Computed values

transition state of the gas-phase ligand exchange MoF6 + Al(N(CH3)2)3 → Mo(N(CH3)2)F5 + Al(N(CH3)2)2F, singlet PES, step 2/2; ωB97X-D3(BJ); Mo-F bond length (bond that breaks during the reaction) 2.92 Å; Mayer bond order of the Mo–F bond broken in the reaction 0.12; Al-N bond length (bond that breaks during the reaction) 2.15 Å; Mayer bond order of the Al–N bond broken in the reaction 0.35; Mo-N internuclear distance for the bond formed in going from reactants to products 2.05 Å; Mo-N Mayer bond order (bond formed by the reaction) 0.92